(100) Sc5Sb4S surface (I4/mmm), 4.0 Å thick film
functional: DFT-PBEsol
calculated energy gap: 0.00 eV

Ca2AlGeP (P-1), Si-on-Al substitution, site fraction 1/6
functional: DFT-r2SCAN
lattice parameter along the a axis: 4.291 Å
unit cell dimension b: 6.490 Å
c: 8.523 Å
avg. dopant–NN distance (4 neighbors): 2.471 Å
lattice volume change on a per-atom basis: -0.369 %